DFT results

Within B2GP-PLYP-D3(BJ)//ωB97X-D3(BJ), gas-phase AgO homolysis to Ag and O (remark: not checked against measurements) is found to have an energy required to break the bond at T = 0 K of 1.85 eV.
lanthanum nickel silicide (LaNiSi2) in Cmcm (r2SCAN cell and atomic positions, with b > a > c) was studied in HSE06, where its average carrier speed at the Fermi level equals 7.05 ×10⁵ m/s.
The reaction O-H* + Ru(acac)2(CO)2 → O-Ru(acac)(CO)2* + Hacac (Ru(acac)2(CO)2 = bis(acetylacetonato)dicarbonylruthenium) on amorphous Ta2O5 film surface with an areal OH density of 4.7/nm² (surface cell area 1.27 nm²) was studied in r2SCAN+rVV10 (remark: one patch of a glass that a learned potential made; the slab has a lower form), where its newly formed Ru-O bond length in the product equals 2.10 Å.
Si-site vanadium in alpha-quartz silicon dioxide in P3_221 (charge -1, spin 1, about C2 symmetry, nucleus: O with 2 Si at 1.61 to 1.63 Å, 4.04 Å from the atom with the most spin, mean of 2 alike) was studied in r2SCAN on HSE06 geometries (remark: in a test radical the isotropic part was over 25% off the all-electron value), where its ¹⁷O A_iso equals -0.50 MHz and its anisotropic ¹⁷O hyperfine coupling constant b (A∥ = a + 2b) equals -0.21 MHz.